transition-state theory on rev-vdW-DF2//r²SCAN+rVV10 gives the reaction Hacac → acac* + H* (by O-H scission, opening one of the surface's Si-O bonds; Hacac = acetylacetone (enol)) on methyl-functionalized amorphous SiO2 (model of SiOCH) with 2.8 Si-CH3/nm² and 1.4 OH/nm² (1.45 nm² cell, gas at 10 Pa) (remark: this method missed its lab check on sticking probabilities; a lower path may exist; one patch of a glass that a learned potential made; the slab may have a lower form; with estimated vibrations) a log10 of the first-order rate constant for reaction of the adsorbed species, in s⁻¹, at 250 °C of -4.2.